[derived from r2SCAN and from the RPA on formation and cohesion (on r2SCAN's orbitals)] pyrite-type RuSe2: absolute difference between the RPA and DFT formation energies = 0.02 eV atom⁻¹
[r2SCAN] Fe5Ni3 in P4/mmm: magnetic moment per atom = 2.01 μ_B/atom; vs observed: Fe0.625Ni0.375 (alloy): saturation moment per atom = 1.914 μB (2 K, mean moment, mainly fcc)
[r2SCAN] Pb2HfZrO6 in R3: ρ_calc = 8.99 g/cm³, energy of cohesion = 6.21 eV atom⁻¹
[r2SCAN] NaLiV2O6 in C2/c: ρ_calc = 2.84 g/cm³, decomposition energy (negative if stable) = -6 meV per atom, energy of cohesion = 5.43 eV atom⁻¹
[r2SCAN+rVV10] AgIn2AsSe2 in Cm, (112) surface: surface energy = 0.50 J m-2
[r2SCAN+rVV10] BaYCuTe3 in Cmcm, (1 3 0)-oriented surface: surface energy = 0.49 J m-2
[derived from the RPA on the volume (on r2SCAN's orbitals)] AgInTeSe in Cc: theoretical density from the RPA equilibrium volume = 5.85 g/cm³
[r2SCAN] Sc3CS2 in Immm: magnetic moment per atom = 0.00 μ_B/atom
[r2SCAN] RbK2(CO3)F in C2: ΔHf = -2.15 eV atom⁻¹
[r2SCAN] filled skutterudite LaFe4As12 in Im-3: modulus of rigidity = 97 GPa, E = 229 GPa
[HSE06] thortveitite-type In2Si2O7: computed bandgap energy = 4.77 eV
[r2SCAN] Ti3W2MoB4 in Amm2: bulk modulus = 265 GPa